Within B3LYP-D4/C-PCM with 12 explicit outer waters, [Nb(C4H4O6)(OH)3(H2O)](aq) (octahedral, singlet, ligand bound by 1 alcohol O and 1 carboxyl O, protonated at alcohol O and carboxyl O; ligand, in any protonation state: L-tartrate) is found to have a mean bond length from Nb to the ligand's alcohol O of 1.964 Å, a mean bond length from Nb to the ligand's carboxyl O of 2.140 Å, a mean bond length from Nb to hydroxide of 1.896 Å, a mean bond length from Nb to water of 2.328 Å, a number of hydrogen bonds donated to the outer waters of 5 and a number of hydrogen bonds accepted from the outer waters of 3.